Simulation summary

Q: What does r²SCAN give for a neutral hydrogen interstitial in trigonal RhSb2Zr6 (P31m) (27-atom simulation cell, with respect to the elemental phases)?
A: The energy of formation is -0.61 eV.

Q: What does BLYP give for the trigonal Ag2Mg3Rh (10-10) surface (P-3m1) (11.8 Å thick)?
A: The DOS within ~0.2 eV of EF is 0.391 states/eV per atom.

Task: estimate the HSE result for a neutral yttrium vacancy defect (site 2 of 2) in monoclinic SrTe4Y2 (P2/m) (periodic cell with 28 atoms) (remark: doubtful: a hybrid seldom loses a moment, so this one has probably kept a false state from its start).
Answer: calculated widest gap in the density of states around EF 1.523 eV, calculated highest occupied to lowest unoccupied eigenvalue gap 0.000 eV, M_tot per cell 0.000 μB and largest single-site spin moment (m_max) 0.000 μB

Q: What does LDA give for sodium on the titanium site in cubic Laves phase Co2Ti (1 of 8 replaced) (remark: doubtful: it includes the strain energy of another functional's geometry)?
A: The substitution energy E_sub is 2.92 eV.